Computed values

r2SCAN gives EuOs2B2 (Fddd) a bulk modulus of 187 GPa.
HSE06 predicts that La3ZnAlS7 (P63, #173) has a formation energy of -1.95 eV/atom.
r2SCAN predicts that BeGaAsTe (R3m, #160) has a volume of 22.7 Å³/atom.
r2SCAN predicts that Eu4Bi2O (I4/mmm) has a bulk modulus of 45 GPa.
r2SCAN+U predicts that TiVO4 (Pca21, #29) has a formation energy of -2.77 eV/atom.
r2SCAN predicts that Pa3Ge (Pm-3m, #221) has a formation energy of -0.32 eV/atom.
r2SCAN predicts that BaY2MnS5 (I4/mcm, #140) has a formation energy of -2.11 eV/atom.
r2SCAN predicts that Au5Sn (R32, #155) has a bulk modulus of 130 GPa.
r2SCAN gives Zr2V3Co (R-3m, #166) a formation energy of -0.10 eV/atom.
r2SCAN predicts that infinite-layer SrFeO2 has a calculated least direct gap of 1.07 eV.
r2SCAN gives Mn2TaGa (Fm-3m, #225) a net magnetic moment of 1.26 μB/atom.
r2SCAN+rVV10 gives CaBiI3 (C2/m, #12) a density of 5.05 g/cm³ and a cohesive energy of 3.04 eV/atom.